Simulation summary

Within r2SCAN, wurtzite-type ZnO with magnesium substituted on 66.7% of the cation sites ((0001) film at 0% biaxial strain, one quasi-random Mg32Zn16O48 cell, single domain) (remark: not checked against measurements) is found to have a stress-form piezoelectric constant (e33) of 1.60 C/m2, a stress-form piezoelectric constant (e31) of -0.65 C/m2, a stress-form piezoelectric constant (e15) of -0.43 C/m2 and an e31,f of -1.61 C/m2.
Within r²SCAN+rVV10, the reaction Si2H6(g) + H* → SiH3* + SiH4(g) (exchange with a surface group; the molecule's Si atom gives one of its own H atoms to the leaving group, and takes the surface's) at a surface Ge atom next to Si on H-passivated Si(001)-(2×1) (2.36 nm² cell) is found to have a lower bound on the imaginary frequency of the transition state of 118 cm⁻¹.
A B atom (bonded to 3 F, and to N of the surface) of intact adsorbed BF3 on bare TiN(100) (coverage 0.86 per nm²) was studied in r²SCAN ΔSCF on r²SCAN+rVV10 geometries (remark: its lab check passed, but had no case like this), where its B 1s core-level binding energy relative to EF (calibrated against one experimental peak) equals 194.37 eV.
A C atom (bonded to 2 N, and to Si of the surface) of intact adsorbed 1,3-dimethylimidazol-2-ylidene on amorphous SiO2 with 4.1 Si-CH3 per nm² (coverage 0.69 per nm²) was studied in r²SCAN ΔSCF on r²SCAN+rVV10 geometries (remark: not checked against measurements; one small patch, and a learned potential made the glass), where its core-level C 1s binding-energy shift (relative to C bonded to 2 N in gaseous IMe) equals 1.37 eV, its initial-state part of the C 1s shift (relative to C bonded to 2 N in gaseous IMe) equals 2.40 eV and its final-state (screening) part of the C 1s shift (relative to C bonded to 2 N in gaseous IMe) equals -1.03 eV.
The reaction Si-H + HF → Si-F + H2 of one molecule with one Si-H bond in Si52N56H16 supercell representing Si-rich amorphous SiN:H with 13 at% H (lowest found in a search over such bonds) was studied in r²SCAN+rVV10 (remark: this method missed its lab check on reaction energies; the glass is a bond-switching model), where its reaction energy ΔE (from the isolated molecule and bare glass, byproduct released as gas, negative if favorable) equals -1.63 eV.
Within rev-vdW-DF2, C adatom defect on a suspended 1T-SnS2 monolayer (remark: the same atoms are lower as another defect; such values missed their lab check) is found to have an acceptor level (0/−1) above Ev of 1.85 eV, an acceptor level (0/−1) below Ec of -0.37 eV and a vacuum-referenced (0/-1) charge transition level of -5.09 eV.
the gas-phase reaction BiCl2(OiPr) → BiCl2 + OiPr was studied in PBE0-D3(BJ), where its interatomic distance from bismuth to the oxygen atom of the leaving ligand in the reactant equals 2.021 Å, its overall Wiberg-Mayer bond order between the leaving ligand and the rest of the complex equals 0.81, its inverse compliance constant of the breaking bond equals 307 N/m, its net charge on the dissociating ligand in the undissociated reactant from Bader analysis equals -0.55 e and its De to unrelaxed fragments equals 287 kJ mol⁻¹.
Within r²SCAN-D4//ωB97X-D3(BJ), the gas-phase dissociative ionization e⁻ + Te(iPr)Cl → Te(iPr)⁺ + Cl + 2 e⁻ (remark: not checked against measurements) is found to have a thermodynamic threshold energy at 0 K of 10.72 eV.
The ISF lying in the (111) plane of indium phosphide (InP) (F-43m) (under 3% tensile strain along the plane's normal, counting the work against that constant stress) was studied in PBEsol on r²SCAN geometries, where its −eΔφ across the fault, going toward the cation face (φ = electrostatic potential) equals 0.016 eV.
an isolated neutral K–La atom pair (lowest electronic state found, head-on collision, by centre-of-mass energy) was studied in scalar-relativistic MP2 (remark: not checked against measurements; less sure, as one determinant describes the pair poorly), where its r_min(E = 3000 eV) equals 0.4168 Å.
An In atom (neighbours O at 2.07, 2.09, 2.09, 2.11 and 2.26 Å; nearest metal Ga at 3.34 Å; 2.65 Å from the defect) at interstitial H (charge +1; as a hydroxyl; nearest metals In at 2.5 Å, In at 2.5 Å, Zn at 2.6 Å, In at 2.7 Å and In at 2.7 Å) in amorphous InGaZnO4 of low density (4.75 g/cm³) was studied in r2SCAN (remark: such values missed their lab check, which had only other elements; a learned potential made the glass), where its ¹¹⁵In quadrupolar coupling constant C_Q equals 227 MHz and its EFG asymmetry parameter η equals 0.47.
a single Pt_ad on clean Al2O3(0001) (α phase) was studied in r²SCAN+rVV10, where its shortest distance to an O atom at the most stable adsorption site equals 1.99 Å, its vertical distance above the outermost atom of the clean surface, at the minimum-energy site equals 1.84 Å, its q_Bader at the most stable adsorption site equals -0.26 e and its absolute Hirshfeld spin moment of the adatom at its most stable site equals 0.00 μ_B.
A surface W atom (bonded to 10 W, and to C and Co of the adsorbate; level with the adsorbate-free surface's top heavy atom) beside the adsorbed product of the step CoCp(CO)2 → Co(C5H5)(CO)* + CO* on adsorbate-free W (110) facet (coverage 0.88 per nm²) was studied in r²SCAN ΔSCF on r²SCAN+rVV10 geometries (remark: its lab check passed, but had no case like this; the product may have lower forms), where its W 4f7/2 core-level binding energy relative to EF (calibrated against one experimental peak) equals 31.11 eV, its W 4f7/2 chemical shift referenced to the substrate's own W 4f7/2 line equals -0.28 eV, its initial-state contribution to the W 4f7/2 core-level shift relative to the substrate peak equals -0.20 eV and its ΔBE_final(W 4f7/2) vs. substrate peak equals -0.08 eV.
Within transition-state theory on PBEsol with r²SCAN+rVV10's prefactor, a single Mo adatom on Mo(110) with Ge in a quarter of its top layer (remark: not checked against measurements; the added element's arrangement is assumed; the prefactor is assumed, and may be tenfold off) is found to have a rate constant kex(25 °C) per path for exchange with a surface atom of 2000 s⁻¹, a rate constant kex(100 °C) per path for exchange with a surface atom of 120000 s⁻¹, a rate constant kex(250 °C) per path for exchange with a surface atom of 1.4e+07 s⁻¹ and a rate constant kex(400 °C) per path for exchange with a surface atom of 1.9e+08 s⁻¹.
Within HISS, a Si vacancy with added H near the interface of SiO2 on the polar faces of 4H-SiC (3.2 Å into the 4H-SiC from interface 1, the Si face, (0001), of 4H-SiC against SiO2) (remark: one site in one model; not checked against measurements) is found to have an energy gain on capture of a free H atom (positive if bound) without change of the charge state -1 of 4.33 eV, an energy gain on capture of a free H atom (positive if bound) without change of the charge state -2 of 4.44 eV, an energy gain on capture of a free H atom (positive if bound) without change of the charge state -3 of 4.47 eV and a binding energy with respect to free atomic hydrogen for a Fermi level at the 4H-SiC conduction-band edge (positive means favourable) of 4.47 eV.
gaseous Rh(O2CH)3⁺ (doublet, cation of: tris(formato)rhodium) was studied in ωB97X-D3(BJ), where its zero-point vibrational energy equals 2.038 eV.
Within rev-vdW-DF2//r²SCAN+rVV10, the reaction [C4H11O3P]* + Ru(tmm)(CO)3 → [C4H11O3P]Ru(tmm)(CO)2* + CO (Ru(tmm)(CO)3 = tricarbonyl(trimethylenemethane)ruthenium) at a full inhibitor layer of butylphosphonic acid (bound by BuPO3H2 + OH* → PC4H10O3* + H2O; 4.5 per nm²) on hydroxylated monoclinic ZrO2(-111) with 4.5 bridging OH nm⁻² (1.33 nm² cell) (remark: not checked against measurements; the reference layer relaxed to a lower form) is found to have a ΔE_rxn (separated reactants → adsorbed products) of 1.68 eV.
N on C's site in C (Fd-3m) (charge -1, atom: C with 3 C at 1.45 to 1.46 Å, 2.2 Å from the defect) was studied in PBEsol ΔSCF on r²SCAN geometries (remark: such values missed their lab check), where its C 1s core-level shift (CLS) referenced to the ideal bulk crystal equals -4.69 eV.
AlMe2Cl on clean Ta(110) (coverage 0.81 per nm², intact) was studied in RPA@PBEsol//r²SCAN+rVV10 (remark: not checked against measurements; counts from the monomer, though the vapour can be largely dimers; at best metastable, as a reacted form is lower in r2SCAN+rVV10), where its E_ads (negative for stable adsorption) equals -1.75 eV.
Within r²SCAN+rVV10, the reaction OH* + EtSH → SEt* + H2O (surface group's replacement) on OH-terminated β-Ga2O3(010) with 5.8 terminal OH/nm² plus 5.8 bridging OH/nm² (1.37 nm² cell) (remark: not checked against measurements) is found to have a reactant adsorption energy (negative if bound) of -0.82 eV, an energy change on going from the separated reactants to the separated products of -0.19 eV, a reaction energy ΔE, separated reactants → separated products, at the most favorable site found of -0.30 eV, an E(adsorbed products) − E(separated reactants), before desorption of -0.81 eV and a desorption energy E_des (gaseous product) of 0.62 eV.
Within LDA on r²SCAN+rVV10 geometries, (0001)-oriented wurtzite Al0.67Sc0.33N between shorted (111)-oriented aluminum electrodes (8 cation planes thick, ordered alloy with zigzag chains of the rarer cation, fcc Al strained to fit the film, abrupt single-domain model, with 2/3 N added for each outermost cation at its top interface, polarized away from the top interface) (remark: not checked against measurements; an electrode reconstructed; an electrode reconstructed in the reference capacitor) is found to have a Φn(top interface) − Φn(stoichiometric top interface) of -0.04 eV.
The reaction Si-CH3 + H2O → Si-OH + CH4 of one molecule with one Si-CH3 bond in organosilicate glass (SiCOH) with two methyl groups to three Si (modelled as Si27C18O45H54) (at one 1.83 Å bond picked as typical, with the attacked Si bonded to 3 O and 1 C, and the leaving C to 3 H and 1 Si at angles of 108°, 111° and 113° to the bond) was studied in PBE0-D3(BJ) on r²SCAN+rVV10 geometries (remark: barely checked against measurements; the glass is a bond-switching model; probably about 0.2 eV too low, to judge by coupled cluster on molecules), where its saddle-point energy (isolated molecule + pristine glass taken as zero) equals 1.95 eV and its barrier to reaction from the molecule's energetically most favourable state beside the bond equals 2.34 eV.
Within r²SCAN+rVV10//rev-vdW-DF2, the surface reaction CF2O_ads → CF2_ads + O_ads on single-crystal Rh(111) (remark: not checked against measurements; the slab's lower magnetic state isn't used) is found to have a reaction energy at infinite separation of the adsorbed species of -0.09 eV.
An O atom (bonded to 1 Ga and 3 Zn; 3.18 Å from the defect) at an O vacancy holding one H (charge -1; as H on metal; the missing O was bonded to 2 Ga and 2 Zn; nearest metals Ga at 1.8 Å, Zn at 2.6 Å, Zn at 2.8 Å, Zn at 3.3 Å and Zn at 3.4 Å) in amorphous Ga-Zn oxide (Ga:Zn = 1:2) was studied in r2SCAN (remark: such values missed their lab check; a learned potential made the glass; metals trap two of the electrons, and in HSE06 such forms are almost never as stable as charge +1; includes a lasting rearrangement of the glass), where its ¹⁷O C_Q equals 2.55 MHz and its EFG asymmetry parameter η equals 0.33.